Simulation summary

r2SCAN+rVV10 gives the etch step (*O)2SiF2 + CH3F(g) → (*O)SiF3 + *OCH3 (CH3F breaking the Si-O back bond) on a-SiO2 with 4.1 F atoms/nm² (fourfold-coordinated Si, initially 1.56/1.58 Å from its F neighbors and 1.60/1.61 Å from its O neighbors, 1.61 Å bond dissociates, 1.45 nm² simulation cell) (remark: one patch of a glass that a learned potential made; one site of one small amorphous model; the surface is metastable, as it has a lower form) a Si-F distance at the transition state (a bond that the reaction forms) of 1.76 Å, a O-C distance at the transition state (a bond that the reaction forms) of 2.21 Å, a scissile F–C bond length in the transition structure of 2.05 Å, a scissile Si–O bond length in the transition structure of 1.71 Å and a lower bound on the wavenumber of the unstable (imaginary) mode at the TS of 446 cm⁻¹.

r2SCAN+rVV10 predicts that the etch step (*Si)2(*SiH)SiF + HF(g) → (*Si)(*SiH)SiF2 + *SiH (HF breaking the Si-Si back bond; doped with As; As in place of a subsurface Si, two bonds from the site) on H-terminated Si(100)-(2×1) (one H per dimer atom) (lateral cell size: 1.18 nm²) (remark: a state is metallic, and so sensitive to the k-mesh) has a Si-F distance at the transition state (a bond that the reaction forms) of 1.98 Å, a Si-H distance at the transition state (a bond that the reaction forms) of 1.71 Å, a scissile F–H bond length in the transition structure of 1.27 Å, a TS bond distance of the Si–Si bond cleaved in the reaction of 2.64 Å and a lower bound on the wavenumber of the unstable (imaginary) mode at the TS of 888 cm⁻¹.